Computed values

At the r²SCAN level, Li2WF6 (space group P312) shows a cell parameter a of 5.235 Å, a length of lattice vector c of 4.101 Å, a mass per unit volume of 5.319 g/cm³ and an average nearest-neighbour interatomic distance of 1.991 Å. At the r²SCAN level, WMo2Pt (space group Amm2) shows a cell parameter a of 3.950 Å, a cell length b of 7.904 Å, a length of lattice vector c of 7.941 Å, a mass per unit volume of 15.29 g/cm³ and an average nearest-neighbour interatomic distance of 2.786 Å. According to r²SCAN, TiNbW2Al12 (space group Pmmm) (ε_[100] = +1.5%, uniaxial) has a cell parameter a of 3.861 Å, a cell length b of 7.570 Å, a length of lattice vector c of 8.382 Å, a mass per unit volume of 5.641 g/cm³, an average nearest-neighbour interatomic distance of 2.697 Å and a shortest center-to-vertex distance in the Al coordination polyhedron of 2.682 Å. At the r2SCAN+D3(BJ) level, AgSb2Br12 (space group P-1) ((001) biaxial strain, ε = +2.4%) shows a cell parameter a of 6.921 Å, a cell length b of 7.209 Å, a length of lattice vector c of 11.09 Å, a mass per unit volume of 4.615 g/cm³, an average nearest-neighbour interatomic distance of 2.565 Å and a shortest center-to-vertex distance in the Br coordination polyhedron of 2.514 Å. At the HSE level, GaAlSe2 (space group I4/mcm) (+1% biaxial strain in the (001) plane) shows a cell parameter a of 7.893 Å, a length of lattice vector c of 6.189 Å, a mass per unit volume of 4.387 g/cm³, an average nearest-neighbour interatomic distance of 2.576 Å, a shortest center-to-vertex distance in the Al coordination polyhedron of 2.403 Å and a maximum distance from Al to its first-shell neighbors of 2.403 Å. At the r²SCAN level, Y2AgCd (space group P4/mmm) shows a cell parameter a of 3.662 Å, a length of lattice vector c of 7.437 Å, a mass per unit volume of 6.627 g/cm³, an average nearest-neighbour interatomic distance of 3.166 Å, a shortest center-to-vertex distance in the Cd coordination polyhedron of 3.234 Å and a maximum distance from Cd to its first-shell neighbors of 3.718 Å. At the r²SCAN level, In7P2As3Sb2 (space group R3m) (+0.5% uniaxial strain along [0001]) shows a cell parameter a of 4.363 Å, a length of lattice vector c of 75.48 Å, a mass per unit volume of 5.341 g/cm³, an average nearest-neighbour interatomic distance of 2.640 Å, a shortest center-to-vertex distance in the Sb coordination polyhedron of 2.757 Å and a maximum distance from Sb to its first-shell neighbors of 2.841 Å. At the GGA-PBEsol level, Fe3Co2Ni7 (space group C2) ((001) biaxial strain, ε = +1%) shows a cell parameter a of 8.592 Å, a cell length b of 4.995 Å, a length of lattice vector c of 6.003 Å, a mass per unit volume of 8.976 g/cm³, an average nearest-neighbour interatomic distance of 2.451 Å and a shortest center-to-vertex distance in the Ni coordination polyhedron of 2.453 Å. At the r²SCAN level, TaVGe (space group Imma) (ε_[100] = -2.4%, uniaxial) shows a cell parameter a of 4.824 Å, a cell length b of 5.210 Å, a length of lattice vector c of 7.081 Å, a mass per unit volume of 11.37 g/cm³, an average nearest-neighbour interatomic distance of 2.600 Å and a shortest center-to-vertex distance in the Ge coordination polyhedron of 2.507 Å. According to HSE, RbKNaSb (space group P-3m1) has a cell parameter a of 5.674 Å, a length of lattice vector c of 11.40 Å, a mass per unit volume of 2.813 g/cm³, an average nearest-neighbour interatomic distance of 3.492 Å and a minimum distance from Na to any other atom of 3.276 Å. At the r²SCAN level, HfZrZn2Ga4 (space group I4/mmm) ((110) biaxial strain, ε = -0.5%) shows a cell parameter a of 5.724 Å, a length of lattice vector c of 7.913 Å, a mass per unit volume of 8.702 g/cm³, an average nearest-neighbour interatomic distance of 2.824 Å, a shortest center-to-vertex distance in the Hf coordination polyhedron of 2.824 Å and a maximum distance from Hf to its first-shell neighbors of 2.862 Å. According to GGA-PBEsol, Au3Ga (space group Immm) has a cell parameter a of 3.640 Å, a length of lattice vector c of 8.864 Å, a mass per unit volume of 16.17 g/cm³, an average nearest-neighbour interatomic distance of 2.718 Å and a minimum distance from Au to any other atom of 2.697 Å. According to r²SCAN, Ti4SnSiC2 (space group P-6m2) has a cell parameter a of 3.111 Å, a length of lattice vector c of 13.24 Å, a mass per unit volume of 5.422 g/cm³, an average nearest-neighbour interatomic distance of 2.298 Å, a shortest center-to-vertex distance in the Sn coordination polyhedron of 2.949 Å and a maximum distance from Sn to its first-shell neighbors of 3.111 Å. At the r²SCAN level, CuZrP2 (space group P4/nmm) shows a cell parameter a of 3.597 Å, a length of lattice vector c of 9.318 Å, a mass per unit volume of 5.969 g/cm³ and an average nearest-neighbour interatomic distance of 2.516 Å. According to r²SCAN, lacunar spinel Ti4GaS8 has a cell parameter a of 9.971 Å, a mass per unit volume of 3.468 g/cm³ and an average nearest-neighbour interatomic distance of 2.341 Å. At the r²SCAN level, Ge6Si3C (space group R3m) ((0001) biaxial strain, ε = -1.2%) shows a cell parameter a of 3.781 Å, a length of lattice vector c of 47.09 Å, a mass per unit volume of 4.548 g/cm³, an average nearest-neighbour interatomic distance of 2.268 Å, a shortest center-to-vertex distance in the C coordination polyhedron of 1.989 Å and a maximum distance from C to its first-shell neighbors of 1.989 Å. According to HSE, Sr2Zr3O8 (space group C2/m) (at a pressure of 4 GPa) has a cell parameter a of 11.65 Å, a cell length b of 6.510 Å, a length of lattice vector c of 5.440 Å, a mass per unit volume of 4.972 g/cm³, an average nearest-neighbour interatomic distance of 2.118 Å and a shortest center-to-vertex distance in the Zr coordination polyhedron of 2.033 Å. According to r²SCAN, Ag2S (space group Cmcm) has a cell parameter a of 4.745 Å, a cell length b of 6.987 Å, a length of lattice vector c of 7.395 Å, a mass per unit volume of 6.713 g/cm³ and an average nearest-neighbour interatomic distance of 2.443 Å. When Ag2S (acanthite, P21/c) is measured, the density is 7.22 g/cm³ (measured density). According to r²SCAN, Pt2Ni (space group P-3m1) has a cell parameter a of 2.737 Å, a length of lattice vector c of 6.547 Å, a mass per unit volume of 17.55 g/cm³ and an average nearest-neighbour interatomic distance of 2.595 Å. According to HSE06+D3, In3GaTe2Se2 (space group R3m) ((0001) biaxial strain, ε = -2.4%) has a cell parameter a of 4.013 Å, a length of lattice vector c of 53.06 Å, a mass per unit volume of 5.569 g/cm³, an average nearest-neighbour interatomic distance of 2.679 Å, a shortest center-to-vertex distance in the Ga coordination polyhedron of 2.543 Å and a maximum distance from Ga to its first-shell neighbors of 2.629 Å. According to r²SCAN, Au2Al2C3 (space group R3m) has a cell parameter a of 3.397 Å, a length of lattice vector c of 28.13 Å, a mass per unit volume of 8.577 g/cm³ and an average nearest-neighbour interatomic distance of 2.005 Å. At the GGA-PBEsol level, rutile TaO2 (space group P42/mnm) shows a cell parameter a of 4.957 Å, a length of lattice vector c of 2.851 Å, a mass per unit volume of 10.09 g/cm³ and an average nearest-neighbour interatomic distance of 2.008 Å. In the lab, it shows a = 4.71 Å (δ, tP6) and a density of 10 g/cm³ (tetragonal, 298 K). At the r²SCAN level, Mg2SiGeO6 (space group P1) (ε_[001] = +0.75%, uniaxial) shows a cell parameter a of 2.891 Å, a cell length b of 5.883 Å, a length of lattice vector c of 6.574 Å, a mass per unit volume of 3.824 g/cm³, an average nearest-neighbour interatomic distance of 1.769 Å and a shortest center-to-vertex distance in the Mg coordination polyhedron of 1.822 Å. At the r²SCAN level, CrRu2Ir6 (space group C2/m) ((001) biaxial strain, ε = +1.6%) shows a cell parameter a of 14.28 Å, a cell length b of 2.750 Å, a length of lattice vector c of 6.663 Å, a mass per unit volume of 18.42 g/cm³, an average nearest-neighbour interatomic distance of 2.631 Å and a shortest center-to-vertex distance in the Ru coordination polyhedron of 2.601 Å.